At the DD-PBE0 on HSE06 geometries level, a Ti–F defect pair (Ti(Zr)–F(O)) in monoclinic zirconia (P21/c, #14) (charge 0, spin 1/2, on the O site with 3 Zr at a mean 2.09 Å, about C1 symmetry, nucleus: Zr with 7 O at 2.06 to 2.29 Å, 3.38 Å from the atom with the most spin) (remark: hardly checked against measurements for such a metal; the isotropic part is numerically unsure by about 3 MHz; the isotropic part lacks core polarization) shows an a_iso(⁹¹Zr) of -4.70 MHz.
According to r²SCAN on HSE06 geometries, a Ta atom occupying a Hf lattice site (Ta(Hf)) in HZO (Pc, #7) (polar orthorhombic phase, Hf and Zr in alternate (001) planes, charge -2, spin 1/2, about C1 symmetry, nucleus: Zr with 7 O at 2.04 to 2.25 Å, 3.4 Å from the atom with the most spin) (remark: hardly checked against measurements for such a metal; this charge is never the stable one; the isotropic part is numerically unsure by about 3 MHz; the isotropic part lacks core polarization; in a test radical the isotropic part was over 25% off the all-electron value) has an a_iso(⁹¹Zr) of -11.5 MHz.